First-principles data

Compound; Symmetry; System; Method; Remark; Result
Pca2₁ Hf0.5Zr0.5O2 with 6.25% Ti on the cation sites; -; +3% biaxial strain relative to the polar phase's (111) plane, lowest-energy orientation for this phase, one Hf15Zr15Ti2O64 SQS cell; r2SCAN+rVV10; not checked against measurements; energy referenced to the polar Pca21 film 0.0 meV per formula unit
Al(CH3CH(CH2)CH3)3* on Al/Rh-terminated RhAl(110); -; -; r2SCAN+rVV10//rev-vdW-DF2; "the same calculation in rev-vdW-DF2 missed its lab check on binding energies; some starts fell apart, so it may be short-lived"; "harmonic-oscillator adsorption free energy at 10 Pa, 200 °C -0.64 eV; harmonic-oscillator adsorption free energy at 10 Pa, 300 °C -0.33 eV; harmonic-oscillator adsorption free energy at 10 Pa, 400 °C -0.02 eV"
amorphous Ta2O5 with 4.7 OH per 100 Å² of surface; -; "reaction Ru(tmm)(CO)3 → Ru(tmm)(CO)2* + CO (Ru(tmm)(CO)3 = tricarbonyl(trimethylenemethane)ruthenium) at a full inhibitor layer of acetic acid (bound by AcOH + OH* → C2H3O2* + H2O; 3.9 per nm²), less one molecule per cell,, cell footprint 1.27 nm², gas pressure set to 10 Pa"; transition-state theory on rev-vdW-DF2//r2SCAN+rVV10; "not checked against measurements; from a constrained structure, not a true saddle; one patch of a glass that a learned potential made; other bonds change too; the slab has a lower form; with estimated vibrations"; "log₁₀ of the net reaction rate per surface site (s⁻¹) at 150 °C, side reactions ignored -14.2; log₁₀ of the net reaction rate per surface site (s⁻¹) at 250 °C, side reactions ignored -11.7; log₁₀ of the net reaction rate per surface site (s⁻¹) at 350 °C, side reactions ignored -9.9"
AlF3 adsorbed on Al-terminated Al3Ti(110); -; -; detailed balance with unit sticking on optB88-vdW//rev-vdW-DF2; the same calculation in rev-vdW-DF2 missed its lab check on binding energies; "common logarithm of the desorption rate coefficient k_des in s⁻¹ at 200 °C -5.7; common logarithm of the desorption rate coefficient k_des in s⁻¹ at 300 °C -1.8; common logarithm of the desorption rate coefficient k_des in s⁻¹ at 400 °C 0.9"
adsorbate-free Co(0001) surface; -; ordered monolayer of the carboxylic acid C9H18O2 (R-COOH → RCOO* + ½ H2, R = octyl); BEEF-vdW on rev-vdW-DF2 geometries; "not checked against measurements; a small difference, which magnifies errors"; "energy change per molecule added on taking the packing density from 3.81 to 4.76 per nm² (negative if energy is released) -1.0 eV; energy change per molecule added on taking the packing density from 4.76 to 5.44 per nm² (negative if energy is released) 0.0 eV"
NCCN on Ru(0001); -; -; rev-vdW-DF2; -; "net Bader charge of the adsorbate -1.01 e; adsorption-induced work function shift Δφ for a surface area of 1.02 nm² per adsorbate 0.76 eV; highest harmonic wavenumber of the adsorbate 2190 cm^-1"
YPt2Si2; P4/nmm; r2SCAN structure; DFT-r2SCAN; -; "Sharvin conductance per unit area through the (001) plane 0.436 ×10¹⁵ S/m²; Sharvin conductance per unit area through the (100) plane 0.692 ×10¹⁵ S/m²; Sharvin conductance per unit area through the (110) plane 0.679 ×10¹⁵ S/m²; Sharvin conductance per unit area through the (101) plane 0.661 ×10¹⁵ S/m²; Sharvin conductance per unit area through the (111) plane 0.662 ×10¹⁵ S/m²"
amorphous SiO2 slab with an areal density of 4.1 OH per nm²; -; "etch step (*O)SiF3 + H2O(g) → *OH + SiF3(OH)(g) (H2O breaking the last Si-O back bond; once the site has reacted with 2 HF), Si site, starting bonds (Å): F 1.57, F 1.57, F 1.57, O 1.59, cell 1.45 nm²"; r2SCAN+rVV10; "one patch of a glass that a learned potential made; one site of one small amorphous model; the surface is metastable, as it has a lower form"; product-state length of the new O-H bond 0.96 Å
gaseous VBr2; -; name: vanadium dibromide; ωB97X-D3(BJ); -; zero-point energy E_ZP 0.042 eV
hafnium-alloyed rutile TiO2 containing 1 Hf in place of Ti per 8 formula units; -; (110) film, -2% biaxial strain, space group C2/m, ideal rutile axes with a ≤ b; DFT-PBEsol; "the same calculation in r2SCAN+rVV10 missed its lab check; for one orientation of the dopants; r2SCAN+rVV10 missed a lab check of how strain shifts anatase's soft mode; undoped rutile TiO2 comes out much too soft"; "soft-mode frequency (E ∥ a) 69 cm^-1; wavenumber of the soft transverse optical phonon polarised along b 69 cm^-1; c-axis soft-mode frequency 189 cm^-1; a-axis soft-mode contribution normalized to the a-axis ionic dielectric constant 0.11; fractional soft-mode contribution to ε_ion along b 0.11; fractional soft-mode contribution to ε_ion along c 0.69"
Si(100)-(2×1), with one H on each dimer atom; -; "band of the symmetric Si-O stretch of O bonded to C and Si (mixed with the Si-C stretch of CH2 bonded to C and Si; one mode per cell) at the reacting site after the step Si-H* + Si(nPr)(OMe)3 → Si-Si(nPr)(OMe)2* + MeOH, 1.2 nm² cell"; DFT-PBEsol; the product may have lower forms; harmonic frequency 746 cm^-1
corundum (Al2O3); -; Se incorporated on the O sublattice, spin-polarized, total moment 1 μB at charge state +3 and 0 μB at charge state +2, not the lowest-energy structure but a metastable one at charge state +3; DFT-r2SCAN; "one charge is never the lowest (negative U); such values missed their lab check"; "E_rel (q = +3, from the q = +2 geometry) 1.06 eV; Huang–Rhys factor in charge state +3, starting from the geometry of charge state +2 22; effective phonon frequency ħΩ for charge state +3 in the +3/+2 configuration coordinate diagram 36 meV; E_rel (q = +2, from the q = +3 geometry) 1.36 eV; Huang–Rhys factor in charge state +2, starting from the geometry of charge state +3 28; effective phonon frequency ħΩ for charge state +2 in the +3/+2 configuration coordinate diagram 40 meV"
amorphous form of InGaZnO4; -; "O atom (bonded to 1 In and 3 Ga; 2.39 Å from the defect) at interstitial H (charge -1; as H on metal; nearest metals Ga at 1.6 Å, Ga at 2.6 Å, In at 2.7 Å, Zn at 2.9 Å and Ga at 3.0 Å)"; LAK on r2SCAN geometries; "such values missed their lab check; a learned potential made the glass; usually not the lowest form at this charge"; ¹⁷O quadrupolar coupling constant C_Q -1.64 MHz
B-doped wurtzite AlN with B on 8.33% of cation sites; -; film orientation (0001), -2% biaxial strain, single quasi-random Al44B4N48 supercell, mono-domain; r2SCAN+rVV10; not checked against measurements; "elastic stiffness C11 468 GPa; elastic stiffness C12 177 GPa; elastic stiffness C13 116 GPa; elastic stiffness C33 448 GPa; elastic stiffness C44 120 GPa"
TaF3* → TaF2* + F* on the Si-terminated TaSi2(10-12) surface; -; -; RPBE//rev-vdW-DF2; this method puts whole depositions too far uphill; reaction energy with each species adsorbed separately -0.41 eV
AlCl3 adsorbed on 4H-SiC(0001), with one H on each top Si atom; -; coverage 1.02 per nm², intact; RPA@PBEsol//r2SCAN+rVV10; "not checked against measurements; counts from the monomer, though the vapour can be largely dimers"; adsorption energy E_ads (negative = exothermic) -0.29 eV
RuAl; Pm-3m, no. 221; Sb incorporated on the Ru sublattice; RPBE; "not checked against measurements; may not be converged with the cell's size"; "formation energy relative to the most stable Sb site in the extreme Ru-rich limit, where a native defect has zero formation energy 2.43 eV; formation energy relative to the most stable Sb site in the extreme Al-rich limit, where a native defect has zero formation energy 0.35 eV; ΔE_f relative to the most stable Sb site (midpoint chemical potentials) 1.39 eV"
amorphous HfO2 network; -; one N2 molecule, at the migration bottleneck of one glass model, centred 1.68 Å from the nearest atom before gas insertion, tightest contact 1.74 Å from guest N to host O; PBE0-D3(BJ) on r2SCAN+rVV10 geometries; "not checked against measurements; a learned potential made the glass; for the intact gas, which may also react with the glass; the gas reacts beyond the saddle; the gas is partly an ion, which semilocal DFT favours; a lower path may be missing"; "permeation energy barrier ΔE_perm (top of the easiest pathway through the glass, with the free gas as zero) 5.20 eV; E_TS − E_min for diffusion (TS: highest point of the easiest path through the glass, min: lowest-energy site) 4.61 eV"
Si3Ge (P-4m2) with Bi on 6.25% of the Ge sites (7.5×10²⁰ cm⁻³); -; ordered alloy, periodic array of neutral dopants, at the undoped r2SCAN lattice, no spin-orbit coupling; DFT-r2SCAN; not checked against measurements; "energy of the conduction valley at 0.33 of the way from Γ to Z relative to the band edge (undoped host) 0.189 eV; change on doping in the energy of the conduction valley at 0.33 of the way from Γ to Z relative to the band edge 0.111 eV"
self-trapped holes (a peroxide at charge +2) in amorphous In2O3; -; on atoms within a few Å of an O site at the top of the valence band, originally bonded to In at 2.05 Å, In at 2.07 Å, In at 2.08 Å; HISS; "a learned potential made the glass; not checked against measurements, and a related check on crystals missed; a single hole may be bound too weakly; one site in one model; includes a lasting rearrangement of the glass"; "charge-state transition level (2+/+) under the CBM 1.25 eV; charge-state transition level (+/0) under the CBM 2.01 eV; charge-state transition level (2+/+) referenced to the VBM 1.75 eV; charge-state transition level (+/0) referenced to the VBM 1.00 eV"
ring opening of adsorbed cyclo[C(CH3)(O)CHCHCHCH] to CH3C(O)CHCHCHCH* on Ir(111); -; -; harmonic transition-state theory on optB88-vdW//rev-vdW-DF2; the same calculation in rev-vdW-DF2 missed its lab check on barriers; "log₁₀ of the forward rate constant k_f (s⁻¹) at 200 °C 6.1; log₁₀ of the forward rate constant k_f (s⁻¹) at 300 °C 7.4; log₁₀ of the forward rate constant k_f (s⁻¹) at 400 °C 8.4; 300 °C reverse rate constant, log10(k/s⁻¹) 5.0"
bare (110) face of RuO2; -; "surface O atom (bonded to 3 Ru; 2.4 Å below the surface's top heavy atom; one of 6 alike)"; r2SCAN on r2SCAN+rVV10 geometries; -; "O Bader charge (ground state) -0.89 e; Bader charge of O with the core hole (hole charge included) -0.66 e"
the transition state of the gas-phase protolysis Cu(acac)2 + HCl → Cu(acac)Cl + Hacac; -; "doublet path; Hacac: acetylacetone (enol), acac: acetylacetonate"; ωB97X-D3(BJ); -; "incipient H–O bond distance 1.01 Å; Mayer bond order of the developing hydrogen–oxygen bond 0.79"
amorphous form of Ga2O3; -; "Ga atom (with a share of the trapped electrons; neighbours O at 1.85, 1.92 and 1.97 Å; nearest metal Ga at 2.41 Å; 2.47 Å from the defect) at interstitial H (charge -1; as a hydroxyl; nearest metals Ga at 2.4 Å, Ga at 2.5 Å, Ga at 2.5 Å, Ga at 2.6 Å and Ga at 2.9 Å)"; DFT-r2SCAN; "such values missed their lab check; a learned potential made the glass; metals trap two of the electrons, and in HSE06 such forms are almost never as stable as charge +1"; "⁷¹Ga quadrupole coupling constant (C_Q) -30.0 MHz; electric field gradient asymmetry parameter 0.70"